DFT results

PtNiGe in Pm, biaxial ε<sub>∥</sub> = -0.8%, (010) plane | DFT-PBE | maximum first-shell bond length around germanium: 2.883 angstrom | relative change in the (010) interplanar spacing: 1.334 %
Hf<sub>2</sub>TiMoSi<sub>2</sub> in P2<sub>1</sub>/m, biaxial ε<sub>∥</sub> = +2.4%, (010) plane | DFT (LDA) | electronic density of states near the Fermi level (within about 0.4 eV): 0.639 states/eV per atom | largest local magnetic moment (spin contribution): 0.000 μB
orthorhombic CdPbZr2S6 in #25 | DFT-PBEsol (remark: doubtful) | directionally averaged hole effective mass (harmonic mean): 0.756 m_e
MoSSe in P6<sub>3</sub>mc | PBE+D3(BJ) | average volume per atom: 18.4 Å^3/atom
Cd8SSe3Te4 in C2/m | PET-MAD-S 1.6 (machine-learned potential) (remark: without LO-TO splitting) | highest phonon wavenumber at q = 0 (without LO–TO splitting): 180 cm^-1
CuAlNI in R3m | DFT-PBE | electronic density of states near the Fermi level (within about 0.2 eV): 0.374 states/eV per atom | average electron speed at the Fermi level: 3.585 10⁵ m/s
ordered Ba<sub>0.5</sub>Sr<sub>0.5</sub>HfO<sub>3</sub> in P4/mmm, under uniaxial strain of -2% in the [001] direction | DFT-PBEsol | m<sub>e</sub>*: 0.47 m_e
In<sub>2</sub>Al<sub>4</sub>PAs<sub>5</sub> in Cm | DFT-PBEsol | average distance from the In site to its 4 nearest neighbors: 2.589 angstrom
TiMoS<sub>3</sub> in P2<sub>1</sub>/m, biaxial ε<sub>∥</sub> = -0.75%, (001) plane | MACE-MPA-0 (machine-learned potential) | average volume per atom: 16.8 Å^3/atom
Fe2Co3Ni3 in R-3m | DFT-PBE | calculated VBM–CBM gap: 0.00 eV
ordered K<sub>0.5</sub>Na<sub>0.5</sub>HS in Pm | DFT (LDA) | direction-averaged optical dielectric constant: 3.091 | n<sub>∞</sub> (orientational average): 1.758
Mg2AsBr in #166, -1% biaxial strain in the (10-10) plane | PET-OMAD-S (machine-learned potential) | average volume per atom: 22.2 Å^3/atom
CsPbBr<sub>2</sub>Cl in P4/mmm, biaxial ε<sub>∥</sub> = -1%, (110) plane | DFT (LDA) | lattice parameter a: 5.795 angstrom | unit-cell edge length c: 5.455 angstrom | ρ: 4.854 g/cc | average distance from each atom to its closest neighbor: 3.046 angstrom | shortest Cs–X distance (X in the first shell): 3.979 angstrom | maximum first-shell bond length around cesium: 4.139 angstrom
Y<sub>3</sub>Sc<sub>2</sub>InN<sub>6</sub> in Pm, [100], [010] shear strain component = +5.4% | DFT-PBEsol | directionally averaged hole effective mass (harmonic mean): 0.438 m_e | total energy per atom referenced to zero strain: 14.71 meV atom⁻¹ | shearing stress: 6.678 GPa
GaN in P63/mmc | rev-vdW-DF2 | C11: 336.2 GPa | C12: 215.1 GPa | C13: 1.14 GPa | C33: 18.82 GPa | C44: -2.41 GPa
ordered Sc<sub>0.5</sub>Al<sub>0.5</sub>YN<sub>2</sub> in Cmmm | DFT-PBEsol (remark: without LO-TO splitting) | highest phonon wavenumber at q = 0 (without LO–TO splitting): 666 cm^-1
HSbTe<sub>3</sub> in R-3 | PET-OMat-S (machine-learned potential) (remark: without LO-TO splitting) | highest phonon wavenumber at q = 0 (without LO–TO splitting): 689 cm^-1
LiMnBi2 in P4/nmm | DFT-PBEsol (remark: not the ground state) | calculated VBM–CBM gap: 0.00 eV
ordered Mg<sub>0.75</sub>Cd<sub>0.25</sub>S in P-43m | DFT-PBEsol | average volume per atom: 23.1 Å^3/atom
ordered InSb<sub>0.25</sub>P<sub>0.75</sub> in P-43m | DFT-PBE | average volume per atom: 29.2 Å^3/atom
AgMgHBr<sub>2</sub> in Pmmm | MACE-MPA-0 (machine-learned potential) | lowest zone-centre optic mode frequency (negative when imaginary): -39.28 cm^-1
rock-salt ScN in Fm-3m | DFT-PBE | lattice parameter a: 4.506 angstrom | ρ: 4.281 g/cc | average distance from each atom to its closest neighbor: 2.253 angstrom | shortest Sc–X distance (X in the first shell): 2.253 angstrom | maximum first-shell bond length around scandium: 2.253 angstrom [measured: a = 4.502 Å (rocksalt), density 4.21 g/cm³ (cubic, theoretical density)]
2H-SnS<sub>2</sub> in P-3m1, biaxial ε<sub>∥</sub> = -2.4%, (0001) plane | PBE+D3(BJ) | total energy per atom referenced to zero strain: 12.85 meV atom⁻¹ | ⟨σ<sub>∥</sub>⟩ (tension positive): -3.908 GPa
AlSbFe<sub>2</sub>O<sub>6</sub> in R3 | DFT-PBE (remark: doubtful: the gap is so narrow that the bands may be inverted) | m<sub>e</sub>*: 6.05 m_e
NiAs-type NiTe in P63/mmc, +1% biaxial strain in the (0001) plane | DFT-PBEsol (remark: without LO-TO splitting) | highest phonon wavenumber at q = 0 (without LO–TO splitting): 224 cm^-1
Na<sub>2</sub>CuNiF<sub>6</sub> in P4mm | PBE+U | lattice parameter a: 4.004 angstrom | unit-cell edge length c: 7.968 angstrom
beta-Li3PO4 in Pmn21, +2.4% uniaxial strain along [001] | DFT-PBE | directionally averaged hole effective mass (harmonic mean): 3.494 m_e | total energy per atom referenced to zero strain: 1.856 meV atom⁻¹ | uniaxial stress (+ tensile, − compressive): 2.871 GPa
Mg<sub>2</sub>CuGeO<sub>4</sub> in Cm | DFT-PBEsol | formation energy from the elements: -1.78 eV per atom
Ni<sub>2</sub>CuSn in Amm2 | DFT-PBEsol | lattice parameter a: 4.231 angstrom | unit-cell parameter b: 5.269 angstrom | unit-cell edge length c: 9.206 angstrom | ρ: 9.699 g/cc | average distance from each atom to its closest neighbor: 2.538 angstrom
Fe<sub>3</sub>MnPtNi in P4mm, biaxial ε<sub>∥</sub> = -0.75%, (001) plane | DFT-r2SCAN | electronic density of states near the Fermi level (within about 0.2 eV): 0.456 states/eV per atom | DOS spin polarization near E<sub>F</sub>: -10.07 % | largest local magnetic moment (spin contribution): 3.091 μB
Cr<sub>2</sub>AlB<sub>2</sub> MAB phase | DFT-PBEsol | electronic density of states near the Fermi level (within about 0.2 eV): 0.475 states/eV per atom | isotropically averaged Drude plasma energy: 3.586 eV | direction-averaged ρλ: 12.58 10⁻¹⁶ Ω m²
Zr<sub>2</sub>CoRuNi<sub>2</sub>Si<sub>4</sub> in C222 | PET-OMat-S (machine-learned potential) | formation energy from the elements: -0.78 eV per atom